Simulation summary

MgO (magnesia), nickel atom occupying a magnesium lattice site, charge 0, spin 1, about Oh symmetry, nucleus: Mg with 6 O at 2.10 Å, 4.21 Å from the atom with the most spin, mean of 6 alike by r2SCAN on HSE06 geometries (remark: the isotropic part lacks core polarization) => A_iso(²⁵Mg) -0.96 MHz, axial component b of the ²⁵Mg hyperfine tensor (A_∥ = A_iso + 2b) -0.16 MHz